First-principles data

compound & system & method & remark & binding energy offset of the tantalum 4f7/2 photoemission peak from the substrate's own peak [eV] \\
\hline
bare cubic TaN(100), distorted & surface Ta atom (bonded to 4 N, and to Cl of the adsorbate; 0.1 Å above the adsorbate-free surface's top heavy atom) beside reacted SiCl2 (split into ClSi (on N and Ta) and Cl (on Ta)), coverage 0.65 per nm² & PBEsol ΔSCF on r²SCAN+rVV10 geometries & its lab check passed, but had no case like this; the thin slab distorts; the surface is metastable, as it has a lower form; includes a rearrangement of the slab; the slab is probably too thin, so it may be 0.4 eV off; other products may be lower & -0.06 \\